Simulation summary

GaP (space group F-43m) doped with 3.9×10²⁰ cm⁻³ Si occupying 1.56% of the Ga sublattice, periodic array of neutral dopants, at the undoped r2SCAN lattice, site symmetry -43m
functional: r2SCAN
remark: not checked against measurements
average Si nearest-neighbor distance: 2.287 Å
Si offset from the regular lattice position: 0.00 Å
mean undoped-host bond length at the substitution site: 2.361 Å